compound & symmetry & case & functional & result \\
\hline
D019 Fe3Ge & P63/mmc & Co substituting for Ge, 1 in 6 & PBEsol & average DOS within approximately ±0.4 eV of the Fermi level 1.115 states/eV per atom; DOS spin polarization near E$_{F}$ 1.32 %; largest local magnetic moment (spin contribution) 2.059 Bohr magnetons \\
MnFe$_{2}$Ni & P4mm, tetragonal & - & HSE06 & average DOS within approximately ±0.2 eV of the Fermi level 0.304 states/eV per atom; DOS spin polarization near E$_{F}$ -35.80 %; largest local magnetic moment (spin contribution) 3.540 Bohr magnetons \\
(0 1 0)-oriented AuGaSe$_{2}$ surface & Pna2$_{1}$, orthorhombic & d$_{slab}$ = 12.8 Å & HSE06 & theoretical minimum direct band gap 2.532 eV \\
Ta2Nb2CN3 & P-3m1 & (11-20) surface, 6.1 Å film & HSE12 & average DOS within approximately ±0.2 eV of the Fermi level 0.229 states/eV per atom \\